rev-vdW-DF2 run on SiH₃CH₃ adsorbed on the Si-terminated NbSi₂(101̄2) surface pre-covered by 9.1 Cl nm⁻², surface cell area 1.53 nm² (remark: the layer has a lower arrangement that the search missed; the search may have missed a lower arrangement of the layer; may include a further rebuilding of the surface; a rough estimate, and no saddle) finished: energy for the molecule to squeeze through the adlayer, with the gas-phase molecule as zero = 0.91 eV